RPBE ΔSCF on r2SCAN+rVV10 geometries run on Mo(110)-(2×1)-O (θ = 1/2, 3-fold hollow sites), surface Mo atom (bonded to 2 O and 10 Mo, and to C of the adsorbate; 1.0 Å below the adsorbate-free surface's top heavy atom) beside reacted GaEt3 (split into C4H10Ga (on O) and C2H5 (on Mo)), surface coverage 0.89 nm⁻² (remark: its lab check passed, but had no case like this; other products may be lower) finished: Mo 3d5/2 BE (vs. EF, one-point calibration to experiment) = 228.32 eV, Mo 3d5/2 CLS relative to the substrate component = 0.42 eV
PBEsol ΔSCF on r2SCAN+rVV10 geometries run on fluorine-terminated m-HfO2(001) with a bridging F density of 7.6 nm⁻², Mo atom (bonded to 2 O and 2 Cl, and to O of the surface) of intact adsorbed MoO2Cl2, surface coverage 0.95 nm⁻² (remark: its lab check passed, but had no case like this; one of several forms of this termination; the surface is metastable, as it has a lower form; partly dissociated, with a bond stretched by over 18%; its calibration, in a metal, may not carry over; less sure, as electrons probably drifted into a level that the hole pulls down; functionals disagree widely; less sure for a transition metal in a compound) finished: Mo 3d5/2 XPS binding energy referred to the vacuum level of the surface before adsorption and calibrated to a single measured peak = 238.12 eV